Calculated properties

When the hexagonal AuCu5(10-10) surface [P-62m] (t_film = 11.7 Å) is calculated with EAM (force field), the surface formation energy is 1.6 J/m^2.

When the (1 1 0) surface of monoclinic calcium pyroniobate (Ca2Nb2O7) [C2/m] (t_film = 10.9 Å) is calculated with GGA-PBEsol, the surface formation energy is 0.7 J/m^2.

We ran GGA-PBEsol on the orthorhombic Sr2OTe(0 1 0) surface [Cmcm] (t_film = 14.6 Å) and found that its surface formation energy is 0.5 J/m^2.

When the (11-20) surface of NaRhS2 [P-3m1] (9.0 Å film) is calculated with HSE12s (remark: doubtful: it includes the strain energy of another functional's geometry), the surface formation energy is 1.1 J/m^2.

When the tetragonal V3Mo4(1 0 0) surface [I4/mmm] (t_film = 6.1 Å) is calculated with r2SCAN+SOC (remark: doubtful: it includes the strain energy of another functional's geometry), the surface formation energy is 3.4 J/m^2.

We ran GGA-PBEsol on the tetragonal InAl5(1 1 0) surface [P4/mmm] (t_film = 8.3 Å) and found that its surface formation energy is 0.9 J/m^2.

When the tetragonal Fe3PtNi3(1 0 0) surface [I4mm] (t_film = 6.4 Å) is calculated with HSE06 (remark: doubtful: it includes the strain energy of another functional's geometry), the surface formation energy is 2.0 J/m^2.

We ran EAM (force field) on the (110) surface of TiPtCuAl [F-43m] (10.8 Å film) and found that its surface formation energy is 1.5 J/m^2.

When the trigonal SrBeSbH(11-20) surface [P3m1] (t_film = 8.4 Å) is calculated with r2SCAN+D3(BJ)-ATM, the surface formation energy is 0.9 J/m^2.

We ran r²SCAN on the hexagonal TiPdGe(11-20) surface [P-6m2] (t_film = 10.6 Å) and found that its surface formation energy is 1.8 J/m^2.

We ran PET-OMAD-S (machine-learned potential) on the monoclinic W5Mo(1 0 0) surface [C2/m] (t_film = 9.5 Å) and found that its surface formation energy is 4.3 J/m^2.

We ran HSE06 on the orthorhombic BaMgS2(1 0 0) surface [Pnma] (t_film = 14.3 Å) and found that its surface formation energy is 0.6 J/m^2.

We ran r2SCAN+SOC on the (100) surface of Sc5SnTe5 [C2/m] (6.1 Å film) (remark: doubtful: it includes the strain energy of another functional's geometry) and found that its surface formation energy is 1.1 J/m^2.

When the monoclinic ordered RhAs0.5Sb0.5(0 0 1) surface [P2_1/c] (t_film = 11.5 Å) is calculated with r²SCAN, the surface formation energy is 1.5 J/m^2.

We ran HSEsol+SOC on the monoclinic VNiGe(0 1 0) surface [P2_1/m] (t_film = 10.1 Å) (remark: doubtful: it includes the strain energy of another functional's geometry) and found that its surface formation energy is 2.5 J/m^2.

When the (10-10) surface of SrNiCu2 [R-3m] (4.7 Å film) is calculated with r2SCAN+rVV10, the surface formation energy is 1.3 J/m^2.

We ran r2SCAN+D3(BJ) on the (010) surface of Al2B3As3Sb2 [Imm2] (7.5 Å film) (remark: doubtful: the cells may differ in a second way, such as a distortion that only some of them made, so their differences needn't come from the stated change) and found that its surface formation energy is 1.0 J/m^2.

When the tetragonal LaRu2P2(1 0 1) surface [I4/mmm] (t_film = 7.5 Å) is calculated with GGA-PBEsol, the surface formation energy is 1.8 J/m^2.

We ran HSE06 on the tetragonal MnCo5Ga2(1 0 0) surface [I4/mmm] (t_film = 4.0 Å) (remark: doubtful: it includes the strain energy of another functional's geometry) and found that its surface formation energy is 1.3 J/m^2.

When the orthorhombic ordered CdS0.6Te0.4(1 0 0) surface [Imm2] (t_film = 8.6 Å) is calculated with PET-OMat-S (machine-learned potential), the surface formation energy is 0.2 J/m^2.

When the trigonal Ti2Co3Ga(10-10) surface [P-3m1] (t_film = 7.1 Å) is calculated with GGA-PBEsol, the surface formation energy is 2.5 J/m^2.

When the (11-20) surface of InCdTiCl6 [P312] (13.2 Å film) is calculated with r2SCAN+rVV10 (remark: doubtful: it includes the strain energy of another functional's geometry), the surface formation energy is 0.2 J/m^2.

When the tetragonal HfTi2Ga2(1 0 0) surface [P4/mbm] (t_film = 3.6 Å) is calculated with r2SCAN+SOC, the surface formation energy is 2.2 J/m^2.

We ran SevenNet-l3i5 (machine-learned potential) on the tetragonal Ru2CoAl3(1 0 1) surface [P4/mmm] (t_film = 5.6 Å) and found that its surface formation energy is 2.4 J/m^2.

We ran sX-LDA on the (1 1 0) surface of cubic lithium iodide (LiI) [Fm-3m] (t_film = 10.5 Å) (remark: doubtful: it includes the strain energy of another functional's geometry) and found that its surface formation energy is 0.3 J/m^2.

When the tetragonal ordered MgS0.5Te0.5(1 1 0) surface [I-42d] (t_film = 10.7 Å) is calculated with HSE06, the surface formation energy is 0.5 J/m^2.

When the tetragonal In2BP3(1 0 0) surface [I-4m2] (t_film = 7.5 Å) is calculated with r2SCAN+D3(BJ) (remark: doubtful: it includes the strain energy of another functional's geometry), the surface formation energy is 0.7 J/m^2.

We ran GGA-PBEsol on the cubic NbSi(0 0 1) surface [P2_13] (t_film = 10.0 Å) and found that its surface formation energy is 2.1 J/m^2.

When the antifluorite dicalcium stannide(1 1 1) surface (t_film = 8.6 Å) is calculated with GGA-PBEsol, the surface formation energy is 0.5 J/m^2.

When the tetragonal NbSn2(1 0 0) surface [I4/mmm] (t_film = 7.3 Å) is calculated with r2SCAN+SOC (remark: doubtful: it includes the strain energy of another functional's geometry), the surface formation energy is 1.4 J/m^2.

When the (010) surface of Mo2C [Pnnm] (5.2 Å film) is calculated with r2SCAN+SOC (remark: doubtful: it includes the strain energy of another functional's geometry), the surface formation energy is 3.1 J/m^2.

When the orthorhombic TaVB3(0 0 1) surface [Cmcm] (t_film = 7.6 Å) is calculated with HSE06 (remark: doubtful: it includes the strain energy of another functional's geometry), the surface formation energy is 3.4 J/m^2.